Calculated properties

r2SCAN meta-GGA predicts that Ga$_{3}$IrLa$_{2}$ [Cm, monoclinic] has an unscreened Drude plasma energy of 3.14 eV, a lowest bare plasma energy over all polarisations of 2.36 eV, a lowest volume plasmon energy E$_{p}$ of 13.49 eV, a plasmonic quality factor −ε$_{1}$/ε$_{2}$ at 633 nm of 0.04, an α$_{s}$ (opaque sample) of 42 % and a light transmittance τ$_{v}$ of a 10 nm layer of 25 %.

r2SCAN meta-GGA gives Cu$_{2}$YSr [P4/mmm, tetragonal] an unscreened Drude plasma energy of 4.66 eV, a lowest bare plasma energy over all polarisations of 4.02 eV, a lowest volume plasmon energy E$_{p}$ of 11.22 eV, an α$_{s}$ (opaque sample) of 42 %, a light transmittance τ$_{v}$ of a 10 nm layer of 46 % and a spectral width of the hyperbolic regime of 0.00 eV.

r2SCAN meta-GGA predicts that Al$_{2}$ZnSc [Cmcm, orthorhombic] has an unscreened Drude plasma energy of 4.82 eV, a lowest volume plasmon energy E$_{p}$ of 14.90 eV, a plasmonic quality factor −ε$_{1}$/ε$_{2}$ at 633 nm of 0.07, an α$_{s}$ (opaque sample) of 39 %, a light transmittance τ$_{v}$ of a 10 nm layer of 19 % and a spectral width of the hyperbolic regime of 0.00 eV.

r2SCAN meta-GGA predicts that In$_{8}$Mg$_{3}$Ca$_{3}$ [Immm, orthorhombic] has an unscreened Drude plasma energy of 3.93 eV, a lowest bare plasma energy over all polarisations of 3.35 eV, a lowest volume plasmon energy E$_{p}$ of 11.43 eV, a plasmonic quality factor −ε$_{1}$/ε$_{2}$ at 633 nm of 0.19, an α$_{s}$ (opaque sample) of 34 % and a light transmittance τ$_{v}$ of a 10 nm layer of 14 %.

r2SCAN meta-GGA predicts that Pu5Pt3 [P63/mcm] has an unscreened Drude plasma energy of 0.95 eV, a lowest bare plasma energy over all polarisations of 0.73 eV, a lowest volume plasmon energy E$_{p}$ of 13.27 eV, a plasmonic quality factor −ε$_{1}$/ε$_{2}$ at 633 nm of 0.09, an α$_{s}$ (opaque sample) of 40 % and a light transmittance τ$_{v}$ of a 10 nm layer of 20 %.

r2SCAN meta-GGA gives Zn$_{5}$NiSc$_{6}$ [Cmmm, orthorhombic] an unscreened Drude plasma energy of 3.88 eV, a lowest bare plasma energy over all polarisations of 3.17 eV, a lowest volume plasmon energy E$_{p}$ of 13.35 eV, an α$_{s}$ (opaque sample) of 47 %, a light transmittance τ$_{v}$ of a 10 nm layer of 32 % and a spectral width of the hyperbolic regime of 0.00 eV.

r2SCAN meta-GGA predicts that Zn$_{4}$CuMn [P4/mmm, tetragonal] has an unscreened Drude plasma energy of 7.45 eV, a lowest bare plasma energy over all polarisations of 7.19 eV, a lowest volume plasmon energy E$_{p}$ of 13.50 eV, a plasmonic quality factor −ε$_{1}$/ε$_{2}$ at 633 nm of 0.42, an α$_{s}$ (opaque sample) of 30 % and a light transmittance τ$_{v}$ of a 10 nm layer of 24 %.

r2SCAN meta-GGA gives TaNbGe [Fmmm] an unscreened Drude plasma energy of 3.46 eV, a lowest bare plasma energy over all polarisations of 3.03 eV, a lowest volume plasmon energy E$_{p}$ of 20.13 eV, an α$_{s}$ (opaque sample) of 44 %, a light transmittance τ$_{v}$ of a 10 nm layer of 19 % and a spectral width of the hyperbolic regime of 0.00 eV.

r2SCAN meta-GGA gives SnZn$_{2}$Rh$_{4}$Hf [P4/mmm, tetragonal] an unscreened Drude plasma energy of 3.36 eV, a lowest bare plasma energy over all polarisations of 3.23 eV, a lowest volume plasmon energy E$_{p}$ of 16.89 eV, an α$_{s}$ (opaque sample) of 47 %, a light transmittance τ$_{v}$ of a 10 nm layer of 19 % and a spectral width of the hyperbolic regime of 0.00 eV.

r2SCAN meta-GGA predicts that GaTa$_{4}$P [P4/mcc, tetragonal] has an unscreened Drude plasma energy of 2.65 eV, a lowest volume plasmon energy E$_{p}$ of 20.89 eV, an α$_{s}$ (opaque sample) of 43 %, a light transmittance τ$_{v}$ of a 10 nm layer of 18 %, a spectral width of the hyperbolic regime of 0.00 eV and an average imaginary part of the interband relative permittivity (800–2500 nm) of 38.

r2SCAN meta-GGA gives GaHf$_{4}$C$_{2}$As [P$\bar{6}$m2, hexagonal] an unscreened Drude plasma energy of 4.32 eV, a lowest bare plasma energy over all polarisations of 2.26 eV, a lowest volume plasmon energy E$_{p}$ of 19.98 eV, an α$_{s}$ (opaque sample) of 49 %, a light transmittance τ$_{v}$ of a 10 nm layer of 32 % and a spectral width of the hyperbolic regime of 0.00 eV.

r2SCAN meta-GGA gives TaNb5Ir2 [P-4m2] an unscreened Drude plasma energy of 4.05 eV, a lowest volume plasmon energy E$_{p}$ of 16.12 eV, a plasmonic quality factor −ε$_{1}$/ε$_{2}$ at 633 nm of 0.09, an α$_{s}$ (opaque sample) of 34 %, a light transmittance τ$_{v}$ of a 10 nm layer of 11 % and a spectral width of the hyperbolic regime of 0.00 eV.

r2SCAN meta-GGA gives BiP$_{2}$O$_{6}$ [Cmcm, orthorhombic] an unscreened Drude plasma energy of 1.69 eV, a lowest bare plasma energy over all polarisations of 0.10 eV, a lowest volume plasmon energy E$_{p}$ of 1.57 eV, an onset of interband transitions of 3.69 eV, an extent of the optically clear region above the plasmon energy of 2.12 eV and an α$_{s}$ (opaque sample) of 81 %.

r2SCAN meta-GGA gives Al$_{2}$PdRh [P4/mmm, tetragonal] an unscreened Drude plasma energy of 5.93 eV, a lowest bare plasma energy over all polarisations of 5.07 eV, a lowest volume plasmon energy E$_{p}$ of 19.52 eV, a plasmonic quality factor −ε$_{1}$/ε$_{2}$ at 633 nm of 0.55, an α$_{s}$ (opaque sample) of 37 % and a light transmittance τ$_{v}$ of a 10 nm layer of 51 %.

r2SCAN meta-GGA gives MoW$_{2}$ [Fmmm, orthorhombic] an unscreened Drude plasma energy of 7.53 eV, a lowest bare plasma energy over all polarisations of 7.22 eV, a lowest volume plasmon energy E$_{p}$ of 10.62 eV, an α$_{s}$ (opaque sample) of 37 %, a light transmittance τ$_{v}$ of a 10 nm layer of 16 % and a spectral width of the hyperbolic regime of 0.00 eV.

r2SCAN meta-GGA gives Al$_{2}$In$_{2}$Y$_{3}$ [C2/m, monoclinic] an unscreened Drude plasma energy of 3.01 eV, a lowest bare plasma energy over all polarisations of 2.74 eV, a lowest volume plasmon energy E$_{p}$ of 12.81 eV, a plasmonic quality factor −ε$_{1}$/ε$_{2}$ at 633 nm of 0.02, an α$_{s}$ (opaque sample) of 45 % and a light transmittance τ$_{v}$ of a 10 nm layer of 32 %.